First-principles data

SnZr4N2S (#187); r2SCAN; net magnetic moment μ 0.0 Bohr magnetons per atom